β-SeO2 in Pmc21, (210) surface by r²SCAN+rVV10 (remark: perhaps lowered by a distortion) -> surface formation energy 0.42 J/m²
Y5Si3H in P63/mcm, (0001) surface by r2SCAN meta-GGA -> surface formation energy 1.15 J/m²
orthorhombic V5InC2 in Immm, no. 71, (013) facet by r2SCAN meta-GGA -> surface formation energy 2.17 J/m²
tetragonal ZrRhCu2 in I4/mmm, no. 139, (114) facet by r²SCAN+rVV10 -> surface formation energy 2.33 J/m²
OsAl in Pm-3m, (111) surface by DFT (PBEsol) -> surface formation energy 2.78 J/m²
monoclinic Li2RuO3 in C2/m, no. 12, (001) facet by r2SCAN meta-GGA -> surface formation energy 1.07 J/m²
tetragonal In2TeSe4 in I4/m, no. 87, (101) facet by r²SCAN+rVV10 -> surface formation energy 0.46 J/m²
monoclinic AgMg2InS4 in Cm, no. 8, (31-3) facet by r2SCAN meta-GGA -> surface formation energy 0.56 J/m²
orthorhombic In3SnI5 in P2_12_12_1, no. 19, (011) facet by r²SCAN+rVV10 -> surface formation energy 0.20 J/m²
orthorhombic Li4Ba3As4 in Immm, no. 71, (013) facet by r²SCAN+rVV10 -> surface formation energy 0.78 J/m²
orthorhombic SrY2O4 in Cmcm, no. 63, (110) facet by r2SCAN meta-GGA -> surface formation energy 1.23 J/m²
TiO2-II, (111) facet by r2SCAN meta-GGA -> surface formation energy 1.05 J/m²; vs observed: TiO2 (rutile, P42/mnm): mean surface energy = 2.2 J/m² (anhydrous surface)
YTa3N6 in P21/m, (10-2) surface by r2SCAN meta-GGA -> surface formation energy 1.18 J/m²
ScRh6Ge4 in P-6m2, (21-31) surface by r2SCAN meta-GGA -> surface formation energy 1.77 J/m²
tetragonal MnSn2O6 in P4_2/mnm, no. 136, (110) facet by r²SCAN+U -> surface formation energy 1.23 J/m²
orthorhombic Mg2GaSbN4 in Pmn2_1, no. 31, (230) facet by r²SCAN+rVV10 -> surface formation energy 1.65 J/m²
rhombohedral LaGdO2 in R-3m, no. 166, (10-17) facet by r2SCAN meta-GGA -> surface formation energy 1.06 J/m²
monoclinic Ag2CO3, (100) facet by r2SCAN meta-GGA -> surface formation energy 0.34 J/m²
SrLaTa2O3N3 in Cm, (111) surface by r2SCAN meta-GGA -> surface formation energy 1.56 J/m²
Ag2Ga2Te3Se in C2, (101) surface by r²SCAN+rVV10 -> surface formation energy 0.43 J/m²
IrPdB in Fdd2, (110) surface by r2SCAN meta-GGA -> surface formation energy 2.13 J/m²
Hägg carbide (Fe5C2), (111) facet by r2SCAN meta-GGA -> surface formation energy 2.30 J/m²
cubic MnRh3 in Pm-3m, no. 221, (111) facet by r2SCAN meta-GGA -> surface formation energy 2.01 J/m²
monoclinic Ac2Be2O5 in C2/c, no. 15, (112) facet by r2SCAN meta-GGA -> surface formation energy 0.97 J/m²
orthorhombic CdGeAsP in I2_12_12_1, no. 24, (011) facet by r2SCAN meta-GGA -> surface formation energy 0.73 J/m²
monoclinic PbZrO4 in P2/c, no. 13, (100) facet by r2SCAN meta-GGA -> surface formation energy 1.37 J/m²
orthorhombic Tb4O4S3 in Amm2, no. 38, (001) facet by r2SCAN meta-GGA -> surface formation energy 1.05 J/m²
orthorhombic Ba3Sc(CO3)F7 in Cmcm, no. 63, (110) facet by r²SCAN+rVV10 -> surface formation energy 0.63 J/m²
tetragonal Ta2GaSb3 in P-4m2, no. 115, (001) facet by r2SCAN meta-GGA -> surface formation energy 0.99 J/m²
B2 ZrZn, (111) facet by r²SCAN+rVV10 -> surface formation energy 2.17 J/m²
tetragonal Cs2In7Sb in P-4m2, no. 115, (102) facet by r2SCAN meta-GGA -> surface formation energy 0.39 J/m²
cubic Na6SnBr8 in Fm-3m, no. 225, (110) facet by r2SCAN meta-GGA -> surface formation energy 0.21 J/m²